{"compound": "FePt2Mn", "space_group": "Pmmm", "method": "HISS", "remark": "not the ground state; doubtful: the cell isn't fully relaxed", "electronic density of states near the Fermi level (within about 0.2 eV) [states/eV per atom]": 0.210, "spin polarisation in the vicinity of the Fermi level [%]": -20.50, "largest single-site spin moment (m_max) [μ_B]": 4.429}
{"compound": "Co2Ni9Pd", "space_group": "P4/mmm, No. 123", "method": "DFT-PBEsol", "lattice parameter along the a axis [Å]": 3.513, "lattice parameter c [Å]": 10.49, "theoretical density [g cm⁻³]": 9.654, "average nearest-neighbor distance [Å]": 2.437}
{"compound": "B2BaGeO6", "space_group": "R-3, No. 148", "method": "SevenNet-l3i5 (machine-learned potential)", "remark": "without LO-TO splitting", "highest-frequency Γ mode without LO–TO splitting [cm⁻¹]": 1193}
{"compound": "LiEuBi", "space_group": "P63/mmc", "method": "r2SCAN+SOC", "magnetic moment [μ_B/atom]": 2.33}
{"compound": "Ga5InN6", "space_group": "Pmm2", "method": "hybrid DFT (HSE06)", "calculated lowest direct bandgap [eV]": 2.251}
{"compound": "HfMo2N2V", "space_group": "Amm2, No. 38", "system": "cell parameters taken from TiVMo2N2", "method": "r2SCAN+SOC", "electronic density of states near the Fermi level (within about 0.2 eV) [states/eV per atom]": 0.543}
{"compound": "IrAl2", "space_group": "Fm-3m", "system": "+1% uniaxial strain along [111]", "method": "r2SCAN-L", "calculated bandgap [eV]": 0.00}
{"compound": "Cs2TaOBr5", "space_group": "I4mm", "method": "DFT-PBEsol", "volume [Å³/atom]": 33.3}
{"compound": "ordered Hf0.2Zr0.8N", "space_group": "I4/mmm, No. 139", "system": "-1.2% equibiaxial strain in (001)", "method": "DFT (LDA)", "electronic density of states near the Fermi level (within about 0.2 eV) [states/eV per atom]": 0.302, "E_strained − E_unstrained [meV/atom]": 7.127, "mean in-plane stress σ_∥ (positive = tensile) [GPa]": -8.912}
{"compound": "Ba3ZnAs2O", "space_group": "P4/mmm", "system": "at 2 GPa", "method": "DFT-PBEsol", "photon energy at which the absorption coefficient reaches 10 μm⁻¹ [eV]": 1.581, "reflectance at 589 nm [%]": 26.82, "refractive index at 589 nm": 2.965, "optical constant k at λ = 589 nm": 0.697, "refractive index at 193 nm": 1.379, "optical constant k at λ = 193 nm": 1.678}
{"compound": "CrHfF6", "space_group": "I4/mmm", "system": "spins alternating (110) planes", "method": "HSEsol", "calculated bandgap [eV]": 3.71}
{"compound": "Cl2HgPb2S2", "space_group": "C2/m, No. 12", "system": "+3% equibiaxial strain in (001)", "method": "DFT (r2SCAN)", "remark": "doubtful: it relaxed to a cell whose proportions differ from the given one's by over 8%", "volume [Å³/atom]": 31.1}
{"compound": "Al2BGa2P5", "space_group": "R3m, No. 160", "system": "29% unlike-species pairs, R3m ordering", "method": "DFT-PBEsol", "volume [Å³/atom]": 18.5}
{"compound": "Ga3Mg2Rh2", "space_group": "C2/m, No. 12", "method": "SevenNet-l3i5 (machine-learned potential)", "remark": "doubtful: it relaxed to a cell whose proportions differ from the given one's by over 8%", "Voigt–Reuss–Hill shear modulus [GPa]": 18.18, "Hill-averaged Young's modulus [GPa]": 51.21, "ν_H": 0.408, "isotropic aggregate V_P [km s⁻¹]": 4.281, "polycrystalline transverse sound velocity [km s⁻¹]": 1.684, "Debye temperature (elastic) [K]": 220.3}
{"compound": "C13H9BrN2O2Te", "space_group": "P21/c", "method": "rVV10", "compression modulus [GPa]": 15}
{"compound": "Cd3MgSe3Te", "space_group": "Amm2, No. 38", "system": "cell parameters taken from MgZn3Se3Te", "method": "r2SCAN-L", "remark": "doubtful: a control may not isolate what it is meant to, or may not be quite as described", "calculated bandgap [eV]": 1.15}